| crystal | system | method | remark | thermodynamic transition level ε(+2/+1) relative to the valence band maximum of amorphous In2O3 [eV] | thermodynamic transition level ε(+2/0) relative to the valence band maximum of amorphous In2O3 [eV] |
|---|---|---|---|---|---|
| vacant O site with 2 N occupying 2 adjacent O sites, near the amorphous HfO2/amorphous In2O3 interface | 1.0 Å into the amorphous HfO2 from interface 1 | TASK | one site in one model; one charge is only metastable; involves a charge at which two N have bonded as N2 or its anion; the defect moves or rebonds away from this site; includes a wider rearrangement of the stack; the same calculation in HSE06 missed its lab check | 3.01 | 2.28 |